Calculated properties

A (001) film of RbNaMgO<sub>2</sub> (slab thickness of about 9 Å, indexed in the ordered cell, Rb atoms nearest the surface replaced with K) was studied in r²SCAN, where its calculated lowest direct band-gap energy E<sub>dir</sub> equals 2.305 eV.
Within rVV10, trigonal Mg<sub>2</sub>Al<sub>2</sub>Se<sub>3</sub>Te<sub>2</sub> (space group #164) is found to have a calculated lowest direct band-gap energy E<sub>dir</sub> of 1.884 eV.
A sheet of Sn3TeSe8 (space group R-3m) (2 layers) was studied in PBEsol+D3, where its calculated lowest direct band-gap energy E<sub>dir</sub> equals 0.835 eV.
Te2Se (space group R3m) was studied in HSE06+D3(BJ), where its calculated lowest direct band-gap energy E<sub>dir</sub> equals 0.968 eV and its hole effective mass (harmonic mean over directions) equals 0.324 m_0.
Within sX-LDA, a (010)-oriented monoclinic Cs<sub>2</sub>SnHg<sub>2</sub>Te<sub>4</sub> surface (space group #12) (7.0-Å-thick slab) is found to have a calculated lowest direct band-gap energy E<sub>dir</sub> of 1.492 eV.
Within HSE, Ba2TaN3 (space group C2/c) is found to have a calculated lowest direct band-gap energy E<sub>dir</sub> of 3.032 eV.
Within HSE, the (11-20) surface of Mg2SeTe (space group R-3m) (12.1 Å film) is found to have a calculated lowest direct band-gap energy E<sub>dir</sub> of 1.638 eV.
Within HSE, a (010)-oriented monoclinic ordered In<sub>0.5</sub>GaAl<sub>0.5</sub>O<sub>3</sub> surface (space group #15) (9.0-Å-thick slab) is found to have a calculated lowest direct band-gap energy E<sub>dir</sub> of 2.890 eV.
a (100)-oriented monoclinic ordered Hg<sub>0.6</sub>Zn<sub>0.4</sub>Te surface (space group #5) (20.0-Å-thick slab) was studied in optB88-vdW, where its calculated lowest direct band-gap energy E<sub>dir</sub> equals 0.606 eV.
Within HSE, a (10-10)-oriented trigonal Na<sub>6</sub>OTe<sub>2</sub> surface (space group #164) (11.8-Å-thick slab) is found to have a calculated lowest direct band-gap energy E<sub>dir</sub> of 2.129 eV.
Within HSE, a (001)-oriented tetragonal GeSi<sub>2</sub> surface (space group #141) (12.4 Å thick hydrogen-passivated film) is found to have a calculated lowest direct band-gap energy E<sub>dir</sub> of 1.540 eV.
a (10-10)-oriented hexagonal MgCdZnSe<sub>3</sub> surface (space group #186) (7.2-Å-thick slab) was studied in r2SCAN+D3(BJ), where its calculated lowest direct band-gap energy E<sub>dir</sub> equals 2.204 eV.